Relaxed structures from a DFT study of interstitial N at the threading mixed (a+c) dislocation in GaN (P63mc)

They can include metastable forms and reference structures, such as a clean host or a free molecule. Learned potentials proposed many of the starting structures, and made any amorphous part.

The defect in the dipole's cell (Ga336N337, charge -1), relaxed in r2SCAN:
673
Lattice="19.2073 -19.3712 2.4399 18.9034 19.3712 -3.2153 0 0 10.3674" pbc="T T T"
N 16.968 12.002 -1.855
N 21.713 9.22 -1.768
N 23.346 11.996 -1.783
N 15.507 14.855 -1.789
N 20.181 11.988 -1.748
N 18.752 14.771 -1.646
N 21.939 14.762 -1.626
Ga 28.036 7.458 -1.467
Ga 13.685 10.169 -1.547
Ga 26.455 10.159 -1.355
N 20.649 17.535 -1.421
N 17.474 17.572 -1.43
Ga 16.897 10.126 -1.268
Ga 15.351 12.957 -1.303
Ga 24.898 7.437 -1.188
Ga 23.299 10.162 -1.169
Ga 24.947 12.911 -1.174
Ga 26.548 4.746 -1.105
Ga 18.54 7.356 -1.136
Ga 21.746 7.395 -1.08
Ga 20.116 10.137 -1.14
Ga 18.584 12.902 -1.116
Ga 21.783 12.908 -1.079
Ga 17.175 15.697 -0.985
Ga 20.312 4.618 -0.913
Ga 23.471 4.659 -0.938
Ga 20.377 15.671 -0.927
Ga 28.377 2.152 -0.817
Ga 25.366 1.929 -0.709
Ga 19.103 18.45 -0.702
Ga 35.475 0.974 -0.623
Ga 32.504 1.311 -0.579
Ga 19.114 1.825 -0.627
Ga 22.254 1.87 -0.641
Ga 30.325 -0.376 -0.512
Ga 24.194 -0.89 -0.352
Ga 27.325 -0.786 -0.393
N 7.089 4.647 -0.282
N 32.638 4.794 -0.313
Ga 12.847 0.538 -0.13
Ga 34.246 3.818 -0.085
N 10.354 4.582 -0.118
N 8.864 7.406 -0.068
Ga 9.888 0.84 0.03
Ga 6.749 0.91 0.042
Ga 3.602 0.917 0.057
N 10.525 10.22 0.094
N 31.351 -4.393 0.153
Ga 29.496 -3.556 0.178
N 12.12 7.332 0.218
Ga 16.785 -3.804 0.317
Ga 5.462 3.699 0.264
Ga 8.663 3.669 0.329
N 29.539 4.832 0.343
N 13.716 4.415 0.403
N 13.732 10.178 0.426
Ga 31.154 3.888 0.539
Ga 7.219 6.477 0.45
N 27.999 7.466 0.475
Ga 11.927 3.583 0.553
Ga 10.432 6.423 0.636
N 15.331 7.287 0.594
N 26.415 10.177 0.59
Ga 31.291 -6.294 0.741
N 12.205 -4.779 0.736
N 16.923 10.129 0.698
N 15.391 12.977 0.667
Ga 15.396 -6.594 0.841
N 26.577 4.701 0.834
N 18.562 7.336 0.827
N 24.889 7.423 0.757
N 20.12 10.139 0.817
N 23.283 10.168 0.781
N 18.587 12.922 0.844
N 24.905 12.941 0.775
N 10.647 -7.445 0.899
N 17.121 4.506 0.93
N 21.755 7.38 0.874
Ga 12.084 9.216 0.866
N 21.761 12.929 0.875
N 33.48 -1.643 0.999
N 20.347 4.586 1.047
N 23.501 4.632 1.013
Ga 13.673 6.297 1.018
Ga 29.628 6.598 0.963
N 17.168 15.734 0.976
N 20.347 15.708 1.029
Ga 13.844 -9.276 1.09
N 28.606 2.051 1.115
Ga 28.025 9.27 1.089
Ga 13.712 12.049 1.085
N 7.558 -7.394 1.248
Ga 13.846 -4.058 1.194
N 25.447 1.894 1.242
Ga 15.282 9.177 1.194
Ga 12.28 -6.589 1.347
N 9.231 -4.674 1.276
Ga 33.125 -3.54 1.254
N 35.42 1.019 1.334
N 32.315 1.32 1.317
N 19.147 1.781 1.332
N 22.3 1.84 1.314
Ga 26.5 6.545 1.335
N 19.059 18.497 1.252
N 30.289 -0.442 1.396
N 15.998 1.635 1.352
Ga 28.203 3.887 1.446
Ga 16.947 6.402 1.407
Ga 18.51 9.204 1.411
Ga 24.88 9.253 1.356
Ga 16.943 11.987 1.363
Ga 15.49 14.807 1.423
Ga 10.695 -9.243 1.521
N 6.17 -4.614 1.504
N 27.331 -0.819 1.55
Ga 23.362 6.487 1.526
Ga 21.716 9.229 1.463
Ga 20.165 11.979 1.479
Ga 23.346 11.992 1.452
N 11.199 -1.993 1.565
N 21.06 -0.965 1.648
N 24.214 -0.916 1.601
Ga 15.589 3.514 1.585
Ga 20.181 6.455 1.552
Ga 18.727 14.747 1.577
Ga 21.918 14.746 1.604
N 8.063 -1.857 1.687
N 14.751 -1.377 1.701
N 17.888 -1.062 1.719
Ga 35.158 -0.86 1.747
Ga 18.793 3.655 1.743
Ga 25.113 3.748 1.679
Ga 9.17 -6.51 1.793
N 4.909 -1.836 1.766
N 12.827 0.565 1.8
Ga 21.975 3.704 1.765
N 34.187 3.85 1.84
Ga 17.446 17.536 1.793
Ga 20.618 17.513 1.806
Ga 10.835 -3.83 1.857
N 23.009 -3.709 1.923
N 26.201 -3.66 1.938
Ga 32.107 -0.571 1.863
Ga 27.111 1.055 1.936
N 19.859 -3.754 2.012
N 3.618 0.941 2.012
N 6.769 0.936 1.996
N 9.899 0.878 1.981
Ga 23.931 0.954 2.023
Ga 30.37 1.558 2.007
N 23.09 -14.718 2.125
Ga 7.774 -3.714 2.142
N 29.421 -3.486 2.079
Ga 17.652 0.828 2.101
Ga 20.779 0.91 2.068
Ga 33.923 1.999 2.132
N 19.935 -14.712 2.197
N 24.835 -11.961 2.248
N 21.617 -6.488 2.18
N 24.81 -6.454 2.151
Ga 14.648 0.574 2.248
N 5.481 3.721 2.222
N 21.641 -11.975 2.271
N 23.271 -9.221 2.254
N 26.489 -9.186 2.309
N 28.058 -6.381 2.293
N 16.763 -3.889 2.254
Ga 4.643 -3.695 2.262
Ga 25.854 -1.781 2.332
Ga 29.003 -1.622 2.26
N 8.689 3.7 2.291
N 16.839 -14.634 2.391
N 18.49 -11.961 2.44
N 20.096 -9.246 2.36
N 18.468 -6.545 2.373
Ga 19.538 -1.887 2.431
Ga 22.695 -1.839 2.361
Ga 12.87 -1.395 2.404
Ga 9.707 -1.005 2.387
N 31.06 3.659 2.441
N 7.237 6.493 2.41
Ga 19.674 -18.455 2.535
Ga 16.381 -2.042 2.532
Ga 3.363 -0.925 2.496
Ga 6.53 -0.932 2.455
N 11.954 3.596 2.508
N 16.936 -9.264 2.627
Ga 24.648 -4.577 2.637
N 10.465 6.437 2.603
Ga 21.506 -15.68 2.729
N 31.363 -6.301 2.714
Ga 21.478 -4.623 2.677
Ga 27.904 -4.466 2.732
Ga 11.562 1.703 2.71
Ga 2.074 1.849 2.742
Ga 8.393 1.821 2.725
Ga 5.23 1.853 2.715
Ga 18.383 -15.666 2.846
N 15.334 -11.942 2.764
Ga 23.237 -7.366 2.832
N 15.338 -6.57 2.78
Ga 32.643 4.615 2.835
N 12.119 9.208 2.839
Ga 20.078 -12.912 2.947
Ga 23.236 -12.9 2.853
Ga 21.703 -10.148 2.937
Ga 24.881 -10.115 2.904
Ga 20.087 -7.409 2.948
Ga 26.447 -7.31 2.878
Ga 18.38 -4.689 2.856
Ga 7.109 4.621 2.94
N 29.576 6.479 2.905
Ga 28.089 -10.1 3.029
N 13.789 -9.248 3.029
N 13.727 -3.789 3.014
N 13.736 6.306 2.996
N 27.984 9.217 3.03
Ga 18.558 -10.158 3.124
Ga 29.682 -7.255 3.133
Ga 10.363 4.539 3.096
Ga 8.855 7.391 3.149
N 13.729 12.075 3.056
Ga 16.954 -12.869 3.187
N 12.21 -11.905 3.239
Ga 16.966 -7.448 3.241
N 33.171 -3.51 3.226
N 15.314 9.178 3.166
N 12.217 -6.535 3.287
Ga 15.315 -4.731 3.335
N 26.453 6.494 3.276
N 24.857 9.232 3.301
Ga 10.491 10.209 3.306
N 16.964 12.007 3.33
Ga 31.456 -4.454 3.405
N 28.137 3.785 3.392
N 16.978 6.382 3.373
Ga 12.082 7.31 3.428
N 18.529 9.201 3.372
N 21.715 9.219 3.416
N 20.18 11.99 3.437
N 23.347 11.994 3.401
N 15.501 14.868 3.397
Ga 15.415 -10.155 3.461
N 10.642 -9.215 3.462
N 15.538 3.518 3.527
N 20.178 6.432 3.509
N 23.338 6.455 3.476
N 18.748 14.779 3.539
Ga 13.836 -12.818 3.638
N 25.067 3.696 3.625
Ga 13.762 4.427 3.642
Ga 29.809 4.666 3.6
Ga 13.684 10.173 3.636
N 21.938 14.763 3.558
Ga 13.842 -7.453 3.684
N 9.111 -6.471 3.736
N 35.12 -0.814 3.702
N 18.76 3.622 3.702
N 21.937 3.662 3.719
Ga 28.067 7.417 3.709
N 10.739 -3.747 3.793
N 32.092 -0.563 3.803
Ga 15.296 7.298 3.805
Ga 26.464 10.147 3.829
N 20.644 17.54 3.762
N 17.462 17.592 3.755
Ga 12.271 -10.116 3.893
N 27.029 0.986 3.89
N 30.242 1.338 3.931
Ga 16.896 10.128 3.916
Ga 15.347 12.964 3.882
Ga 12.353 -4.734 3.982
N 20.727 0.859 4.02
N 23.869 0.901 3.977
Ga 18.543 7.356 4.048
Ga 24.915 7.425 3.995
Ga 20.117 10.138 4.044
Ga 23.304 10.158 4.015
Ga 24.949 12.907 4.01
Ga 10.714 -7.424 4.145
N 7.709 -3.665 4.088
N 17.605 0.784 4.051
N 33.86 2.076 4.077
Ga 17.077 4.558 4.143
Ga 26.619 4.725 4.067
Ga 21.753 7.392 4.104
Ga 18.582 12.906 4.067
Ga 21.784 12.907 4.105
N 4.594 -3.654 4.214
N 28.934 -1.731 4.23
Ga 33.478 -1.732 4.215
N 14.612 0.544 4.181
Ga 23.499 4.655 4.244
Ga 17.173 15.709 4.198
N 22.64 -1.892 4.316
N 25.801 -1.84 4.288
N 12.818 -1.328 4.339
N 9.648 -0.955 4.346
Ga 28.532 2.083 4.337
Ga 20.323 4.618 4.271
Ga 20.377 15.674 4.257
N 19.486 -1.945 4.386
N 3.311 -0.881 4.45
N 6.471 -0.885 4.411
N 19.669 -18.422 4.491
Ga 7.583 -7.392 4.491
Ga 9.26 -4.698 4.52
N 16.377 -2.123 4.483
Ga 32.175 1.287 4.474
Ga 22.27 1.87 4.539
Ga 25.415 1.922 4.46
Ga 19.1 18.456 4.484
N 21.424 -4.667 4.628
N 24.614 -4.618 4.595
Ga 30.309 -0.54 4.583
Ga 35.354 0.968 4.554
Ga 15.975 1.718 4.574
Ga 19.12 1.825 4.556
N 21.514 -15.659 4.683
Ga 6.163 -4.628 4.74
N 27.881 -4.543 4.698
N 11.499 1.784 4.668
N 2.015 1.891 4.695
N 5.18 1.893 4.669
N 8.35 1.868 4.681
N 18.37 -15.641 4.796
N 23.24 -12.887 4.807
N 23.21 -7.386 4.787
N 26.44 -7.336 4.843
N 18.299 -4.751 4.801
Ga 11.148 -2.076 4.799
Ga 24.193 -0.886 4.832
Ga 27.327 -0.797 4.785
N 32.52 4.703 4.811
N 20.065 -12.9 4.897
N 21.683 -10.149 4.888
N 24.881 -10.117 4.862
N 20.038 -7.433 4.896
Ga 8.032 -1.887 4.915
Ga 14.725 -1.289 4.94
Ga 17.868 -0.998 4.941
Ga 21.037 -0.927 4.876
N 7.085 4.647 4.902
N 28.11 -10.104 4.995
Ga 4.878 -1.856 4.994
Ga 34.173 3.799 5.04
N 16.918 -12.863 5.129
N 18.518 -10.165 5.069
N 29.715 -7.276 5.107
Ga 12.847 0.54 5.054
N 10.353 4.582 5.066
N 8.863 7.405 5.116
N 16.894 -7.486 5.184
Ga 19.846 -3.715 5.245
Ga 22.99 -3.678 5.15
Ga 26.188 -3.63 5.161
Ga 9.885 0.841 5.214
Ga 3.584 0.919 5.24
Ga 6.742 0.912 5.225
Ga 18.139 -17.504 5.256
N 15.194 -4.826 5.273
N 31.309 -4.381 5.321
Ga 29.448 -3.547 5.344
N 10.525 10.22 5.278
Ga 19.976 -14.753 5.434
Ga 23.122 -14.747 5.355
N 15.354 -10.186 5.405
Ga 21.617 -6.462 5.412
Ga 24.795 -6.426 5.376
Ga 5.455 3.699 5.448
N 12.119 7.333 5.402
Ga 21.67 -11.987 5.505
Ga 24.846 -11.97 5.475
Ga 23.277 -9.211 5.484
Ga 26.476 -9.181 5.53
Ga 28.018 -6.365 5.511
Ga 16.783 -3.806 5.502
Ga 8.66 3.669 5.512
Ga 16.887 -14.706 5.642
N 13.763 -12.887 5.571
Ga 20.12 -9.239 5.598
N 13.764 -7.497 5.624
Ga 18.488 -6.518 5.614
N 13.716 4.415 5.587
N 29.756 4.624 5.622
Ga 7.217 6.477 5.634
N 28.03 7.406 5.648
N 13.732 10.181 5.608
Ga 18.534 -11.987 5.679
Ga 11.926 3.583 5.736
N 12.207 -10.162 5.832
Ga 10.431 6.423 5.82
N 15.331 7.287 5.777
N 26.43 10.155 5.774
Ga 16.979 -9.282 5.87
Ga 31.28 -6.28 5.919
N 12.204 -4.783 5.92
N 24.902 7.413 5.941
N 16.923 10.133 5.882
N 15.387 12.991 5.851
Ga 15.398 -12.002 6.018
Ga 15.395 -6.598 6.026
Ga 31.344 3.648 6.029
N 26.608 4.688 6.006
N 18.563 7.337 6.011
Ga 12.084 9.217 6.05
N 20.121 10.138 6
N 23.288 10.163 5.965
N 18.588 12.922 6.027
N 24.911 12.932 5.958
N 10.648 -7.454 6.084
N 17.122 4.506 6.113
Ga 29.663 6.505 6.091
N 21.759 7.379 6.058
N 21.764 12.926 6.058
N 33.484 -1.602 6.196
N 20.35 4.586 6.23
N 23.511 4.63 6.194
Ga 13.673 6.297 6.202
N 17.172 15.738 6.158
N 20.35 15.705 6.213
Ga 13.846 -9.286 6.272
N 28.522 1.983 6.279
Ga 28.041 9.23 6.261
Ga 13.713 12.051 6.267
N 7.56 -7.402 6.434
Ga 13.845 -4.063 6.378
Ga 33.118 -3.534 6.439
N 32.016 1.762 6.369
N 25.424 1.89 6.418
Ga 15.282 9.178 6.378
N 19.07 18.496 6.437
Ga 12.29 -11.955 6.481
Ga 12.279 -6.594 6.532
N 9.23 -4.678 6.46
N 30.319 -0.572 6.537
N 35.336 1.054 6.516
N 15.997 1.635 6.536
N 19.145 1.781 6.514
N 22.292 1.84 6.495
Ga 26.513 6.528 6.517
Ga 24.886 9.245 6.537
Ga 16.942 11.992 6.546
Ga 28.206 3.825 6.602
Ga 16.948 6.402 6.591
Ga 18.51 9.205 6.594
Ga 21.719 9.228 6.646
Ga 23.349 11.988 6.634
Ga 15.489 14.824 6.611
Ga 10.702 -9.256 6.706
N 6.17 -4.616 6.688
N 11.198 -1.994 6.749
N 27.332 -0.828 6.737
Ga 20.182 6.455 6.735
Ga 23.367 6.485 6.707
Ga 20.166 11.978 6.662
N 21.059 -0.965 6.833
N 24.213 -0.917 6.788
Ga 15.588 3.514 6.767
Ga 18.729 14.746 6.761
Ga 21.921 14.743 6.787
N 8.062 -1.858 6.871
N 4.907 -1.836 6.95
N 14.751 -1.378 6.886
N 17.887 -1.063 6.903
Ga 35.157 -0.835 6.947
Ga 18.794 3.655 6.926
Ga 21.978 3.704 6.946
Ga 25.121 3.746 6.857
Ga 9.172 -6.516 6.976
Ga 10.835 -3.832 7.041
N 12.826 0.565 6.984
Ga 30.15 1.287 7.01
N 34.109 3.913 7.003
Ga 17.457 17.53 6.98
Ga 20.625 17.508 6.99
N 23.006 -3.712 7.106
N 26.193 -3.669 7.12
Ga 32.082 -0.685 7.087
Ga 27.036 1.032 7.128
N 18.065 -17.456 7.209
N 19.856 -3.756 7.196
N 3.607 0.943 7.195
N 6.765 0.936 7.179
N 9.897 0.877 7.165
Ga 23.912 0.953 7.206
N 23.08 -14.72 7.31
N 24.807 -6.458 7.334
Ga 7.775 -3.716 7.325
N 29.391 -3.495 7.259
Ga 17.65 0.827 7.285
Ga 20.773 0.91 7.251
Ga 33.852 2.057 7.295
N 19.914 -14.719 7.383
N 24.832 -11.963 7.433
N 23.267 -9.224 7.438
N 21.614 -6.491 7.364
N 16.761 -3.892 7.439
Ga 4.643 -3.696 7.446
Ga 14.648 0.574 7.432
N 5.476 3.722 7.405
N 21.634 -11.979 7.456
N 20.09 -9.25 7.544
N 26.487 -9.19 7.493
N 28.054 -6.389 7.478
Ga 22.693 -1.842 7.546
Ga 25.849 -1.794 7.515
Ga 28.979 -1.658 7.479
N 8.686 3.7 7.474
N 16.803 -14.655 7.582
N 18.477 -11.971 7.624
N 18.464 -6.549 7.557
Ga 19.537 -1.889 7.615
Ga 12.869 -1.395 7.587
Ga 9.707 -1.006 7.571
Ga 6.529 -0.933 7.639
N 7.236 6.493 7.594
Ga 19.628 -18.452 7.717
Ga 16.38 -2.044 7.716
Ga 3.361 -0.924 7.68
N 11.952 3.596 7.691
N 16.927 -9.276 7.813
Ga 24.643 -4.582 7.822
N 10.464 6.437 7.786
Ga 21.491 -15.681 7.913
N 31.365 -6.293 7.898
Ga 21.476 -4.625 7.861
Ga 27.895 -4.48 7.917
Ga 11.562 1.703 7.894
Ga 8.391 1.82 7.908
Ga 2.063 1.851 7.923
Ga 5.226 1.853 7.897
Ga 18.355 -15.676 8.032
Ga 23.231 -12.902 8.037
N 15.317 -11.971 7.96
Ga 23.234 -7.369 8.016
N 15.336 -6.575 7.964
Ga 18.378 -4.693 8.039
N 29.54 6.547 8.031
N 12.119 9.207 8.022
Ga 20.069 -12.917 8.131
Ga 21.699 -10.151 8.121
Ga 24.879 -10.117 8.088
Ga 20.084 -7.413 8.132
Ga 26.443 -7.315 8.063
N 30.994 3.669 8.132
Ga 7.107 4.621 8.123
Ga 32.679 4.73 8.149
Ga 28.089 -10.1 8.212
N 13.783 -9.259 8.212
N 13.726 -3.794 8.198
N 13.735 6.305 8.179
N 27.975 9.238 8.205
N 13.735 12.067 8.239
Ga 18.552 -10.166 8.308
Ga 29.684 -7.254 8.316
Ga 10.361 4.539 8.279
Ga 8.855 7.391 8.332
N 15.315 9.176 8.349
Ga 16.942 -12.885 8.376
N 12.212 -11.925 8.417
Ga 16.962 -7.457 8.424
N 33.168 -3.463 8.415
N 12.215 -6.542 8.471
Ga 15.314 -4.735 8.519
N 28.019 3.789 8.53
N 26.438 6.51 8.463
N 24.852 9.239 8.483
Ga 10.492 10.209 8.489
Ga 15.403 -10.174 8.643
N 10.647 -9.23 8.646
Ga 31.473 -4.454 8.601
N 16.977 6.382 8.557
Ga 12.081 7.31 8.612
N 18.528 9.2 8.556
N 15.534 3.518 8.71
N 20.173 6.432 8.692
N 23.328 6.458 8.658
Ga 13.807 -12.895 8.778
N 25.024 3.695 8.805
Ga 13.759 4.427 8.825
Ga 29.562 4.83 8.816
Ga 13.839 -7.462 8.866
N 9.114 -6.478 8.919
N 35.141 -0.796 8.895
N 30.066 1.531 8.937
N 18.753 3.621 8.884
N 21.919 3.66 8.9
N 10.739 -3.75 8.975
N 32.107 -0.418 8.977
Ga 15.295 7.297 8.988
Ga 12.271 -10.139 9.078
N 26.966 0.984 9.083
Ga 12.352 -4.74 9.166
N 17.602 0.783 9.234
N 20.718 0.857 9.204
N 23.844 0.894 9.16
N 34.064 2.138 9.233
N 31.086 2.591 9.199
Ga 10.714 -7.435 9.327
N 7.711 -3.668 9.271
Ga 17.072 4.558 9.327
N 4.598 -3.659 9.397
Ga 33.48 -1.681 9.421
N 28.991 -1.604 9.41
N 14.611 0.543 9.364
N 22.641 -1.895 9.5
N 25.81 -1.843 9.47
N 12.818 -1.329 9.523
N 9.649 -0.956 9.53
N 19.486 -1.946 9.569
N 3.317 -0.884 9.634
N 6.475 -0.887 9.594
N 19.64 -18.414 9.672
Ga 7.59 -7.407 9.671
Ga 9.261 -4.703 9.703
N 16.378 -2.122 9.666
N 21.426 -4.667 9.812
N 24.622 -4.616 9.781
Ga 15.973 1.718 9.757
N 21.502 -15.656 9.866
Ga 6.166 -4.634 9.923
N 27.906 -4.52 9.886
N 11.5 1.783 9.851
N 2.044 1.893 9.874
N 5.191 1.893 9.851
N 8.354 1.867 9.864
N 18.343 -15.631 9.981
N 23.237 -12.887 9.991
N 24.882 -10.115 10.046
N 23.212 -7.385 9.971
N 26.446 -7.33 10.027
N 18.301 -4.75 9.984
Ga 11.149 -2.079 9.982
N 20.058 -12.898 10.08
N 21.683 -10.149 10.072
N 20.039 -7.433 10.079
Ga 8.034 -1.89 10.098
Ga 14.726 -1.289 10.123
Ga 17.868 -0.998 10.124
Ga 21.037 -0.928 10.059
N 28.11 -10.104 10.178
Ga 4.883 -1.861 10.178
N 16.907 -12.855 10.316
N 18.516 -10.164 10.252
N 29.72 -7.275 10.289
Ga 22.993 -3.679 10.335
Ga 26.197 -3.626 10.349
Ga 18.112 -17.493 10.435
N 16.894 -7.483 10.367
Ga 19.848 -3.715 10.429
Ga 23.117 -14.746 10.538
N 15.196 -4.823 10.457
Ga 19.964 -14.75 10.617
N 15.349 -10.176 10.585
Ga 21.618 -6.462 10.596
Ga 24.797 -6.425 10.561
N 13.726 -12.862 10.731
Ga 21.667 -11.987 10.689
Ga 24.845 -11.969 10.658
Ga 23.277 -9.21 10.668
Ga 26.478 -9.178 10.715
Ga 28.026 -6.358 10.696
Ga 16.858 -14.699 10.819
Ga 20.12 -9.239 10.781
N 13.764 -7.49 10.807
Ga 18.489 -6.517 10.797
Ga 18.529 -11.985 10.864
N 12.203 -10.145 11.018
Ga 16.979 -9.279 11.052
Ga 15.385 -11.986 11.189
Ga 12.264 -11.93 11.669
N 18.143 -17.444 12.381
